Calculated properties

| Crystal | Symmetry | System | Method | Remark | Result |
|---|---|---|---|---|---|
| rock-salt KBr | Fm-3m | - | PBE+D3(BJ) | - | orientationally averaged effective hole mass (harmonic average) 1.319 m₀ |
| ZrSiC$_2$ | #160 | - | PBEsol | - | orientationally averaged effective hole mass (harmonic average) 0.771 m₀ |
| SnGeSi$_2$O$_8$ | #71 | 3 GPa | PBEsol | - | orientationally averaged effective hole mass (harmonic average) 1.295 m₀ |
| GaAl$_3$O$_6$ | #8 | uniaxially strained by +1% along [100] | PBE | - | orientationally averaged effective hole mass (harmonic average) 4.044 m₀; E$_{strain}$ 0.470 meV per atom; axial stress under uniaxial loading (tensile positive) 1.724 GPa |
| Na$_3$Cl$_2$Br | #71 | - | WC | doubtful | orientationally averaged effective hole mass (harmonic average) 1.264 m₀ |
| Mo4Se3S5 | Cm | -3.6% biaxial strain in the (100) plane | LDA | - | orientationally averaged effective hole mass (harmonic average) 1.119 m₀ |
| InGaAlP$_3$ | #156 | - | PBE | - | orientationally averaged effective hole mass (harmonic average) 0.251 m₀ |
| SnSi$_7$C$_8$ | #8 | shear strain of +4.5% between the [001] and [010] directions | PBEsol | - | orientationally averaged effective hole mass (harmonic average) 0.704 m₀; E$_{strain}$ 11.50 meV per atom; τ 7.458 GPa |